DFT results

O vacancy filled by one H in amorphous In-Ga-Zn oxide, In:Ga:Zn atomic ratio 1:2:1, mean over 3 sites with 1 In + 2 Ga + 1 Zn around the site, Fermi level at the conduction band minimum, against ½O2 and ½H2
functional: DFT-HSE06
remark: a learned potential made the glass; not checked against measurements
E^f (q = +1): 3.36 eV

CH₂C on Si-terminated NbSi₂(101̄2)
functional: optB88-vdW//rev-vdW-DF2
remark: the same calculation in rev-vdW-DF2 missed its lab check
ΔE_form (ref. CH₄(g) and H₂(g)): 1.83 eV

oxygen interstitial (O_i) in a-InGaZnO₄ quenched at a rate of 3 K/ps, peroxo site, q = 0 geometry: d(O–Ga) = 1.92 Å, d(O–In) = 2.22 Å, d(O′–Ga) = 1.94 Å, d(O′–In) = 2.14 Å, E_F = E_C, vs. ½O₂
functional: HISS
remark: a learned potential made the glass; not checked against measurements, and a related check on crystals missed; a single hole may be bound too weakly; one site in one model
E^f (q = -1): 0.03 eV

Ge vacancy near the pseudomorphic Si₀.₇₅Ge₀.₂₅/Si(001) interface, 3.4 Å into the Si0.75Ge0.25 from interface 1, at a site bonded to 2 Ge + 2 Si, Fermi level at the VBM of Si0.75Ge0.25, against Ge
functional: HISS
remark: one site in one model; not checked against measurements
defect formation energy E_f for q = +2: 4.16 eV
defect formation energy E_f for q = +1: 4.13 eV

CH₃C(C)O on Rh(111)
functional: r2SCAN+rVV10//rev-vdW-DF2
remark: the same calculation in rev-vdW-DF2 missed its lab check; the slab's lower magnetic state isn't used
formation energy relative to CH₄(g), H₂O(g) and H₂(g): 3.17 eV

H interstitial near the interfaces of a Hf₀.₅Zr₀.₅O₂/SiO₂/Si(001) gate stack, 2.8 Å into the amorphous SiO2 from interface 3, the second interface of SiO2 with Hf0.5Zr0.5O2, bonded to 1 O at charge +1, bonded to 1 Si at charge -1, Fermi level at the VBM of Si, against H2 molecules
functional: DFT-HSE06
remark: one site in one model; not checked against measurements
defect formation energy E_f for q = +1: -0.12 eV

cyclo[CH2CH2CHCHCH] adsorbed on Sc/Si-terminated ScSi(010) (axes c < a < b)
functional: r2SCAN+rVV10//rev-vdW-DF2
remark: the same calculation in rev-vdW-DF2 missed its lab check
ΔE_form (ref. CH₄(g) and H₂(g)): 4.69 eV

an interstitial O2 molecule in amorphous In-Ga-Zn oxide (In:Ga:Zn = 1:3:6), at a site beside a void where it rests at charge 0 as a triplet O2 molecule, with O bonded to Zn at 2.32 Å, and O bonded to no metal, Fermi level at the conduction band minimum, against O2 gas
functional: HISS
remark: a learned potential made the glass; not checked against measurements, and a related check on crystals missed; without dispersion; one site in one model; includes a lasting rearrangement of the glass
E^f (q = -2): -1.83 eV

atomic N adsorbed on Mo/Si-terminated tetragonal MoSi2(110)
functional: rev-vdW-DF2
remark: this method missed its lab check
ΔE_form (ref. NH₃(g) and H₂(g)): -0.52 eV

B adatom on Al-terminated Al₃Ti(110)
functional: rev-vdW-DF2
remark: this method missed its lab check; the surface itself rearranges
ΔE_form (ref. BH₃(g) and H₂(g)): 0.20 eV

oxygen interstitial close to the amorphous HfO₂/amorphous InGaZn₄O₇ interface, 1.2 Å into the amorphous HfO₂ from interface 1, bonded to 2 O in charge +2 and to 2 Hf + 1 Zn in charge -2, E_F at the VBM of amorphous InGaZn₄O₇, vs. O₂ molecules
functional: HISS
remark: one site in one model; includes a wider rearrangement of the stack; the defect moves or rebonds away from this site; not checked against measurements
defect formation energy E_f for q = -2: 5.44 eV

RuO/RuSi(110) (CsCl-type, Ru/Si-terminated)
functional: RPBE//rev-vdW-DF2
remark: the same calculation in rev-vdW-DF2 missed its lab check
energy of formation from Ru(s), H₂O(g) and H₂(g): 1.79 eV

Ir(CH3NC(CH3)NCH2) adsorbed on Al/Ir-terminated IrAl(110)
functional: optB88-vdW//rev-vdW-DF2
remark: the same calculation in rev-vdW-DF2 missed its lab check
formation energy ΔE_f with respect to solid iridium and gaseous CH₄, NH₃ and H₂: 4.74 eV

interstitial oxygen in amorphous gallium zinc oxide (Ga:Zn = 1:1), at a site where it rests at charge 0 as a peroxide ion, with O bonded to Zn at 2.10 Å, Ga at 2.25 Å, Ga at 2.27 Å, Zn at 2.34 Å, and O bonded to Zn at 1.98 Å, Zn at 2.06 Å, Zn at 2.06 Å, Fermi level at the conduction band minimum, against ½O2
functional: DFT-HSE06
remark: a learned potential made the glass; not checked against measurements, and a related check on crystals missed; one site in one model
E^f (q = 0): 1.27 eV
E^f (q = -2): -1.75 eV

oxygen vacancy near the interface of (0001)-oriented GaN with Al₂O₃, 1.1 Å into the amorphous Al2O3 from interface 1, the Ga face, (0001), of GaN against Al2O3, at a site bonded to 2 Al + 1 Ga, Fermi level at the VBM of GaN, against O2 molecules
functional: DFT-HSE06
remark: one site in one model; includes a wider rearrangement of the stack; a lower structure may be missing; not checked against measurements
defect formation energy E_f for q = +2: 0.83 eV

In on Al's site near the interface of amorphous Al2O3 on amorphous InGaZnO4, 0.8 Å into the amorphous Al2O3 from interface 1, at a site bonded to 4 O, Fermi level at the VBM of amorphous InGaZnO4, against tetragonal In and fcc Al
functional: DFT-HSE06
remark: one site in one model; not converged with the cell's size; a hybrid's energy for a metal is a doubtful reference; not checked against measurements
defect formation energy E_f for q = 0: 4.79 eV